Calculations on a neutral Ta vacancy in Ti2TaGe2 (space group P4/mbm) (30-atom cell, from the pure elements) with r²SCAN yield a formation energy of 2.88 eV. Calculations on a neutral Mo-on-Y antisite (site 1 of 2) in Y3MoC3 (space group Cmcm) (28-atom cell, from the pure elements) with r2SCAN+rVV10 yield a formation energy of 1.52 eV. Calculations on a neutral B$_{\mathrm{i}}$ center in CuPtBa (space group P$\bar{6}$m2, #187) (24-atom cell, from the pure elements) with HSE (remark: doubtful: it includes the strain energy of another functional's geometry) yield a formation energy of 1.21 eV. With GGA-PBEsol, we obtain for a neutral Ga-on-Sb antisite in Ga4N2PSb (space group Pmm2) (32-atom cell, from the pure elements) a formation energy of -1.39 eV.